First-principles data

Li2HfBr6 (space group P-31m), free-standing 2D crystal, 1 layer by LDA → electron affinity 4.22 eV
TiRuCoAl (space group F-43m) by PBEsol → shear modulus (Hill average) 125.7 GPa, Young's modulus (Hill average) 315.9 GPa, elastic constant C11 391.9 GPa, elastic constant C12 129.4 GPa, elastic constant C44 122.0 GPa, Poisson's ratio (Hill average) 0.257
Fe7Ni (space group I4/mmm), Au_Fe defect (site 2 of 3), 1 in 28 by r2SCAN → density of states within about 0.4 eV of the Fermi level 0.618 states/eV per atom, spin polarisation near the Fermi level -57.06 %, net spin moment of the cell 78.34 μB, largest spin moment on one atom 2.995 μB
InGaSTe, neutral Te vacancy in a sheet, 36-atom cell, from the pure elements by r2SCAN → defect formation energy 2.56 eV
Ta3IrRh2 (space group P4/mmm), neutral Ta vacancy (next to 4 Ir, 4 Rh and 4 Ta), 24-atom cell, from the pure elements by r2SCAN+SOC (remark: doubtful: it includes the strain energy of another functional's geometry) → defect formation energy 2.43 eV
TiTaSnTe6 (space group P1) by r2SCAN+rVV10 → density of states within about 0.4 eV of the Fermi level 0.434 states/eV per atom
trigonal silver fulminate (AgNCO), Ge_C defect, 1 in 6 by LDA (remark: doubtful: it includes the strain energy of another functional's geometry) → substitution energy 0.00 eV
MgH2OCl2 (001) (space group Pnma), 16.9 Å film by HSE06 → electron affinity 3.23 eV
CuSnBiSe3 (010) (space group P21/m), 8.1 Å film by HSE06 → ionization potential 5.46 eV
NbPt3 (space group I4/mmm), v_Nb^{0} defect, 36-atom cell by r2SCAN → density of states within about 0.4 eV of the Fermi level 0.588 states/eV per atom
Ti2Sn3S6Se4 (space group P3m1), neutral Se-on-S antisite (site 4 of 6), 45-atom cell, from the pure elements by LDA (remark: doubtful: it includes the strain energy of another functional's geometry) → defect formation energy 0.29 eV
Co2PtCu5 (space group Cmmm), Ru_Co defect (next to 2 Co and 10 Cu), 1 in 8 by HSEsol → density of states within about 0.4 eV of the Fermi level 0.272 states/eV per atom, spin polarisation near the Fermi level -22.29 %, largest spin moment on one atom 2.393 μB